DFT results

NH2 adsorbed on Mo(110) precovered with 2.9 (CH3)3CN per nm², 1.75 nm² cell / RPBE//rev-vdW-DF2 (remark: the same calculation in rev-vdW-DF2 missed its lab check on clean surfaces; the clean surface's cell may differ in width) / change in adsorbate binding energy from the clean surface (positive = weakened, negative = strengthened) 0.34 eV
atomic N adsorbed on Ru(0001) precovered with 1.9 (EtCp) per nm², 1.59 nm² cell / r2SCAN+rVV10//rev-vdW-DF2 (remark: the same calculation in rev-vdW-DF2 missed its lab check on clean surfaces; the clean surface's cell may differ in width) / change in adsorbate binding energy from the clean surface (positive = weakened, negative = strengthened) 0.11 eV